| formula | symmetry | theory | net moment [μB per atom] |
|---|---|---|---|
| AuCo₄Ti | F4̄3m, no. 216 | r2SCAN meta-GGA | 1.0 |
| LiNa₄Pa₃Se₈ | R3̄m, no. 166 | r2SCAN+rVV10 | 0.2 |